[PBEsol] bcc vanadium: bulk modulus = 197 GPa; vs experimental value: bulk modulus 155 GPa (298 K)
[r²SCAN+rVV10] Mg2Hg2Te3Se (space group No. 5): bulk modulus = 42 GPa
[revTPSS] Ti4CuAg (space group No. 123): density = 6.34 g/cm^3, density of states at the Fermi energy = 0.61 per eV per atom
[r²SCAN+rVV10] InGaBi2 (space group I-42d): density = 7.25 g/cm^3, ΔE vs. competing phases = 6 meV atom⁻¹, cohesive energy per atom = 2.71 eV/atom, density of states at the Fermi energy = 0.03 per eV per atom
[r2SCAN] (001) ZrTa2N surface (space group No. 129) (remark: on (001), next to N and Zr): r²SCAN barrier height E_b for dissociative chemisorption of gaseous H2 = 0.44 eV, energy barrier for H2 dissociation from the molecularly adsorbed state (r²SCAN) = 0.65 eV, transition-state energy E_TS for dissociative adsorption of H2 (r²SCAN) = 0.44 eV, E_ads(dissociated H2, adjacent fragments, r2SCAN) = 0.27 eV
[r2SCAN] LaNi4O(AsO3)(AsO4)2 (space group No. 1): magnetic moment = 0.00 μB/atom
[r²SCAN+rVV10] ordered Cd0.5Zn0.5Te (space group No. 115): magnetic moment = 0.00 μB/atom
[HSE06] ordered Hg0.8Zn0.2S (space group No. 160): theoretical band gap E_g = 0.70 eV
[r²SCAN+rVV10] PtSbTe (space group No. 198): γ (most stable face and termination) = 0.60 J m-2, electron work function for the energetically most favorable surface orientation and termination = 4.68 eV
[the study of doping limits (r²SCAN, against HSE06's band edges)] Sm3Bi5O12 (space group No. 1): n-type dopability limit below the conduction-band minimum (CBM) = 1.87 eV, lowest Fermi level attainable by p-type doping, referenced to the VBM = 0.80 eV
[r2SCAN] (103) Ta5Mo surface (space group No. 123): surface energy γ = 2.66 J m-2
[r²SCAN+rVV10] Y2O2(O2) (space group C2/m): modulus of rigidity = 45 GPa, E-modulus = 123 GPa
[r²SCAN+rVV10] SrZnB2O5 (space group No. 5): average volume per atom = 11.6 Å³ per atom
[r²SCAN+rVV10] (102) AgMg2GaTe4 surface (space group No. 121): surface energy γ = 0.45 J m-2
[r2SCAN] NaSn3P3 (space group No. 26): theoretical band gap E_g = 1.30 eV
[HSE06] protoenstatite (magnesium metasilicate): theoretical band gap E_g = 6.63 eV; vs experimental value: MgSiO3 (enstatite, Pbca): band gap 8.8 eV (300 K, normal-incidence specular reflectance)